According to PET-MAD-S 1.6 (machine-learned potential), chalcopyrite GaLiTe2 has an average volume per atom of 29.9 Å³/atom.